According to r2SCAN on HSE06 geometries, interstitial Pt in wurtzite GaN in P63mc (charge +3, spin 1/2, about C1 symmetry, nucleus: Ga with 4 N at 1.82 to 2.09 Å and 1 Pt at 2.40 Å, 2.4 Å from the atom with the most spin) (remark: this charge is never the stable one) has a nuclear quadrupole coupling constant (NQCC) of gallium-69 of -59.2 MHz and an integrated spin magnetization in the atom's Voronoi volume of -0.003 electrons. According to HSE06, the Rh(Ga) defect in β-Ga2O3 (charge +1, spin 1/2, on the Ga site with 6 O at a mean 2.00 Å, about Cs symmetry, nucleus: Ga with 6 O at 1.92 to 2.13 Å, 3.12 Å from the atom with the most spin, mean of 2 alike) has a nuclear quadrupole coupling constant (NQCC) of gallium-69 of 10.9 MHz, an electric field gradient asymmetry parameter of 0.62, an integrated spin magnetization in the atom's Voronoi volume of 0.001 electrons, a s-projected spin magnetization within the atom's PAW sphere of 0.001 electrons and a Np↑ − Np↓ in the atom's PAW sphere of 0.001 electrons.